## neutral Si atom interacting with a second neutral Si atom in vacuum, lowest-lying state found, measured from the free-atom dissociation limit
scalar-relativistic r²SCAN results
remark: not checked against measurements
interaction energy (0.125 Å apart): 10027.4 eV
interaction energy (0.15 Å apart): 7376.4 eV
interaction energy (0.2 Å apart): 4319.2 eV
interaction energy (0.25 Å apart): 2714.4 eV
interaction energy (0.3 Å apart): 1813.9 eV
interaction energy (0.35 Å apart): 1282.9 eV

## S atom occupying an interfacial Si site in the CoSi2(111)/3C-SiC(111) coincidence structure (both slabs Si-terminated), A = 1.10 nm² per solute, coincidence lattice of 9:13 surface meshes, azimuthal rotation 13.9°, SiC strained by 1.5% and 1.5%
r²SCAN results
remark: not checked against measurements; an idealized interface, with no sites tried inside the SiC
free-surface segregation energy from a substitutional site in bulk CoSi2 (negative if bound) (solute on the CoSi2 fracture surface): -2.07 eV

## dimer-reconstructed Si(100)-(2×1) surface with each dimer atom capped by one H, etch step (*Si)2Si(OH)2 + H2O(g) + H2O(g) → (*Si)Si(OH)3 + *SiH + H2O(g) (H2O breaking the Si-Si back bond, with a second H2O as the proton's relay; once the site has reacted with 1 H2O), surface unit cell of 1.18 nm²
transition-state theory on HSE06-D3(BJ)//r²SCAN+rVV10 results
remark: r2SCAN+rVV10 missed its lab check on barriers
log10 of the rate constant of crossing the barrier in s⁻¹ (from the adsorbed state, 25 °C): -12.9
log10 of the rate constant of crossing the barrier in s⁻¹ (from the adsorbed state, 250 °C): -2.6
log10 of the rate constant of crossing the barrier in s⁻¹ (from the adsorbed state, 600 °C): 2.8

## [W(OH)2(H2O)4]²⁺(aq), spin-1 octahedral complex
ωB97M-V/SMD//B3LYP-D4 with 12 explicit outer waters results
mean total intrinsic atomic orbital charge on the outer waters: 0.76 e

## Bi2Pd5 (space group C2/m, #12), r²SCAN geometry, b < c < a setting
PBEsol + Boltzmann transport with a constant mean free path results
remark: the same calculation in r2SCAN missed its lab check
ordinary weak-field Hall coefficient at 295 K (negative if electron-like) (averaged over directions): -0.392 ×10⁻¹⁰ m³/C

## Al2O3 on SiO2 (both amorphous), added F atom (bonded to 1 Si at 1.63 Å and 1 Al at 2.02 Å with an angle of 121°; 0.3 Å into the amorphous Al2O3 from the interface) at an O vacancy with added F (charge +1; 0.3 Å into the amorphous Al2O3 from the interface) in a stack
r²SCAN ΔSCF on HSE06 geometries results
remark: atoms' shifts narrowly missed their lab check; one small model of the interface; includes a wider rearrangement of the stack
core-level F 1s binding energy (from the valence band maximum of amorphous Al2O3, calibrated to one measured line): 686.53 eV

## sinoite (N2OSi2), C–C complex (C_{N}–C_{N}), charge +2, C1 symmetry, local vibrational mode: the 2nd highest of 2, mainly a stretch of Si-C, in a phonon gap
PBEsol at r²SCAN's lattice results
remark: its lab check passed, but had no case like this; the structure may be metastable in r2SCAN; may lie within the host's longitudinal optical band
harmonic wavenumber: 777 cm-1

## (10-10)-oriented wurtzite ZnO with H adsorbed on its bare surface to an areal density of 11.9 nm⁻², surface unit cell of 1.34 nm²
r²SCAN+rVV10 results
remark: from a provisional projection
mean H-Zn ICOHP (added H bonded to 1 Zn): -3.07 eV
mean H-Zn bond order ICOBI (added H bonded to 1 Zn): 0.56

## chlorine-passivated Ge(100)-2×1 surface with one chlorine atom on each dimer atom, etch step (*Ge)2(*GeCl)GeCl + NH3(g) → (*Ge)2(*GeCl)Ge(NH2) + HCl(g) (NH3 replacing Cl), 1.28 nm² supercell
r²SCAN+rVV10 results
length of the new Ge-N bond in the product: 1.83 Å

## Σ27 (115)[1-10] symmetric tilt grain boundary in CsCl-type NiAl
r²SCAN results
shortest Al-Al distance: 2.59 Å
shortest Al-Ni distance: 2.29 Å
shortest Ni-Ni distance: 2.44 Å

## Ta-for-Pt substitution in a freestanding 1T-phase PtSe2 monolayer
HSE results
remark: such sites, shapes and spins missed their lab check
net spin moment (charge +1): 0.0 μB
distance from the Ta atom to its nearest neighbour, Se (charge +1): 2.49 Å
Bader charge of the Ta atom (charge +1): 1.97 e
net spin moment (charge 0): 1 μB
distance from the Ta atom to its nearest neighbour, Se (charge 0): 2.49 Å
Bader charge of the Ta atom (charge 0): 1.83 e

## gas-phase dissociation B(tBu)Cl2 → BCl2 + tBu
B2GP-PLYP-D3(BJ)//ωB97X-D3(BJ) results
remark: not checked against measurements
bond dissociation energy at 0 K: 4.07 eV

## clean Si0.5Ge0.5(001)-(2×1) surface of a layer commensurate with the silicon lattice (−2.0% in-plane strain), reaction SiH2Cl2(g) → SiHCl2* + H* (dissociative adsorption; SiHCl2 goes to the Si atom and H to the Ge atom) at the two atoms of one dimer (bare Si and bare Ge), surface cell area 2.36 nm²
transition-state theory on rev-vdW-DF2//r²SCAN+rVV10 results
remark: r2SCAN+rVV10 missed its lab check on barriers; one random arrangement of the alloy
log10 of the rate of crossing the barrier in s⁻¹ (from the gas at 1 Torr, per free site, 400 °C): 0.2
log10 of the rate of crossing the barrier in s⁻¹ (from the gas at 1 Torr, per free site, 600 °C): 0.5
log10 of the rate of crossing the barrier in s⁻¹ (from the gas at 1 Torr, per free site, 800 °C): 0.7
log10 of the rate of crossing the barrier in s⁻¹ (from the gas at 1 Torr, per free site, 1000 °C): 0.9
log10 of the rate constant of crossing the barrier in s⁻¹ (from the adsorbed state, 400 °C): 8.3
log10 of the rate constant of crossing the barrier in s⁻¹ (from the adsorbed state, 600 °C): 9.2

## wurtzite-structure Al0.75Sc0.25N with 16.7% of its cation sites occupied by La, (0001)-oriented film at +3% biaxial strain, single Al28Sc12La8N48 special quasirandom structure
LDA results
remark: not checked against measurements
lattice constant a: 3.440 Å
lattice constant c: 4.926 Å

## α-In2Se3-type monolayer of In2Se3 at the transition state of uniform polarization reversal, the polar form is taken with its fourfold metal below and sixfold above, doped by two symmetric gates, carriers at 300 K, atoms held fixed
GGA-PBEsol results
remark: not checked against measurements
electronic free energy relative to its polar form with 10×10¹³ holes per cm²: 63.13 meV per 5-atom cell
electronic free energy relative to its polar form with 3×10¹³ holes per cm²: 46.93 meV per 5-atom cell
electronic free energy relative to its polar form with 1×10¹³ holes per cm²: 42.75 meV per 5-atom cell
electronic free energy relative to its polar form with no carriers: 40.78 meV per 5-atom cell
electronic free energy relative to its polar form with 1×10¹³ electrons per cm²: 42.00 meV per 5-atom cell
electronic free energy relative to its polar form with 3×10¹³ electrons per cm²: 42.72 meV per 5-atom cell

## process SeBr(g) + e⁻ → Se⁺(g) + Br(g) + 2e⁻
ωB97M-V//ωB97X-D3(BJ) results
remark: not checked against measurements
thermochemical threshold energy at 0 K: 11.95 eV

## Sc_Al–O_N pair at the 180° (21-30) domain wall in wurtzite AlN, IDB*-type boundary kinked every 2½ cells, advancing by displacement of its kinks, defect in the +1 charge state occupying (0.333, 0.667, 0) and (0.333, 0.667, 0.5) of the non-polar parent structure's cell, 82 Å² of wall per defect
r²SCAN+rVV10 results
shortest bond of Sc (at its best place at the wall): 2.00 Å
Bader charge of Sc (at its best place at the wall): 1.91 e
shortest bond of O (at its best place at the wall): 1.90 Å
Bader charge of O (at its best place at the wall): -1.74 e
shortest bond of Sc (in its preferred domain): 2.01 Å
Bader charge of Sc (in its preferred domain): 1.90 e

## gas-phase dissociation YCl3(NHMe2)⁺ (in loosely held pieces) → YCl3⁺ + HNMe2
ωB97M-V//ωB97X-D3(BJ) results
remark: not checked against measurements
dissociation energy at 0 K: 2.98 eV

## H interstitial in amorphous InGaZnO4 (cooling rate 3 K/ps), sample #7, 168 atoms
DD-PBE0 + transition-state theory with r²SCAN prefactors results
remark: a learned potential made the glass; the activation energy is too high, to judge by measurements
activation energy of the defect's diffusivity (charge +1, 100 to 400 °C): 1.00 eV
log10 of the diffusivity's Arrhenius prefactor in cm²/s (charge +1, 100 to 400 °C): -1.6

## gas-phase dissociative ionization e⁻ + B(CH2SiMe3)Cl2 → B(CH2SiMe3)Cl⁺ + Cl + 2 e⁻
PBE0-D3(BJ)//ωB97X-D3(BJ) results
remark: not checked against measurements
thermochemical threshold energy at 0 K: 11.25 eV

## intermediate in the gas-phase formation of RuH4(PF3)3 from RuH2(PF3)3 and H2 via oxidative addition, in the singlet state, with the new bonds and those yet to be cleaved
ωB97X-D3(BJ) results
H-H distance (bond that the reaction breaks): 0.86 Å
H-H Mayer bond order (bond that the reaction breaks): 0.63
Ru-H distance (shorter bond that the reaction forms): 1.76 Å
Ru-H Mayer bond order (shorter bond that the reaction forms): 0.35
Ru-H distance (longer bond that the reaction forms): 1.77 Å
Ru-H Mayer bond order (longer bond that the reaction forms): 0.33

## gas-phase reaction ZnMe2 → ZnMe + Me
a collision-limit estimate on r²SCAN-D4//PBE0-D3(BJ) results
remark: not checked against measurements
log10 of an upper bound on the high-pressure rate constant in s⁻¹ (200 °C): -14.1
log10 of an upper bound on the high-pressure rate constant in s⁻¹ (300 °C): -8.5
log10 of an upper bound on the high-pressure rate constant in s⁻¹ (400 °C): -4.6

## substrate-free ZrO2 film with a thickness of 6 cation layers, cut parallel to the (001) plane of the polar Pca21 crystal, polar axis: c, cell area: 27 Å², positive face: N replaces O, negative face: H⁺ added, 1 of each per cell
one-shot HSE06 on r²SCAN+rVV10 orbitals and geometries results
remark: not checked against measurements; sensitive to the arrangement of H; the k-mesh can miss a band edge
ionisation energy (polarization's positive face): 8.06 eV
ionisation energy (polarization's negative face): 6.71 eV
electron affinity (polarization's positive face): 3.69 eV
electron affinity (polarization's negative face): 2.35 eV
computed band gap (counting any surface states): 4.37 eV

## TiSi2 (space group Fddd), slip by [010] on (101), between atomic planes 1.04 Å apart, axes b < a < c
r²SCAN results
slip vector length: 4.778 Å

## AlH(CH3)2F* decomposition to AlH(CH3)F* + CH3* on an Al-terminated γ-TiAl(110) slab
harmonic transition-state theory on optB88-vdW//rev-vdW-DF2 results
remark: the same calculation in rev-vdW-DF2 missed its lab check on barriers; further bonds break past the saddle
log10 of the forward rate constant in s⁻¹ (200 °C): 7.6
log10 of the forward rate constant in s⁻¹ (300 °C): 8.2
log10 of the forward rate constant in s⁻¹ (400 °C): 8.6
log10 of the backward rate constant in s⁻¹ (300 °C, per site at unit coverages): 8.7

## NH2/NH3-terminated AlN(0001) (3:1 ratio, all surface Al atoms capped), band of the less bonded N-H stretch of hydrogen-bonded NH2 bonded to Al (3 modes per cell), 1.0 nm² supercell
rev-vdW-DF2 results
remark: the slab has an unscreened polarization field
harmonic wavenumber (intensity-weighted mean): 3416 cm-1

## β-phase Si3N4(0001) with surface group densities of 6.0 nm⁻² (NH2) and 6.0 nm⁻² (NH), reaction N-H* + Si2Cl6 → N-Si(SiCl3)Cl2* + HCl (first ligand exchange; SiCl3 = trichlorosilyl), surface cell area 1.50 nm²
RPBE//r²SCAN+rVV10 results
remark: r2SCAN+rVV10 missed its lab check on barriers
activation barrier (from the adsorbed state): 0.70 eV
transition-state energy (relative to the separated reactants): 1.53 eV

## a-HfO2 (6.7 OH/nm²), reaction [C5H7O2]* + HfCl4 → Cl* + [C5H7O2]HfCl3* at a full inhibitor layer of acetylacetone (enol) (bound by Hacac + OH* → C5H7O2* + H2O; 3.3 per nm²), 1.19 nm² surface unit cell
HSE06-D3(BJ)//r²SCAN+rVV10 results
remark: not checked against measurements; one patch of a glass that a learned potential made; the top may be a constrained point on the way into the layer
transition-state energy (relative to the separated reactants): -0.65 eV

## reaction CH3C(O)OOH + SiH3(GeH3) → CH3COOH + SiH3(OGeH3) in aqueous solution, un-ionized molecules at 1 M in pure water, without explicit solvation
ωB97M-V/C-PCM//B3LYP-D4 results
remark: checked against only a few measurements
Gibbs energy of reaction at 25 °C: -425.8 kJ/mol

## bare RuAl(110) surface, surface Al atom (bonded to 6 Ru and 3 Al, and to F and C of the adsorbate; 0.1 Å above the adsorbate-free surface's top heavy atom) beside reacted CF (split into C (on Al and Ru) and F (on Al and Ru)), coverage = 1.00/nm2
PBEsol ΔSCF on r²SCAN+rVV10 geometries results
remark: its lab check passed, but had no case like this; its calibration, in a metal, may not carry over; other products may be lower
core-level Al 2p3/2 binding energy (from the Fermi level, calibrated to one measured line): 72.77 eV

## gaseous RuH2F2, name: difluorodihydridoruthenium
PBE0-D3(BJ)//ωB97X-D3(BJ) results
remark: not checked against measurements
vertical ionization energy: 10.77 eV
adiabatic ionization energy (the cation is rearranged): 9.06 eV
vertical electron affinity: 1.38 eV
adiabatic electron affinity: 1.86 eV
anion vertical detachment energy: 2.38 eV

## reaction Nb(NH2)4(g) + e⁻ → Nb(NH2)3⁻(g) + NH2(g)
r²SCAN-D4//ωB97X-D3(BJ) results
remark: not checked against measurements; a ground state's spin is unsure
thermochemical threshold energy at 0 K: 3.68 eV